Computed values

RPBE//r2SCAN+rVV10 predicts that the removal of one surface atom as Ni(g) on clean NiAl(110) surface after uptake of 26.0 O atoms/nm² (0.92 nm² cell) (remark: not checked against measurements; a rebuilt layer, which a real surface needn't reach; an upper bound) has a removal energy (at the easiest site found, with any ligands taken from the surface) of 5.00 eV.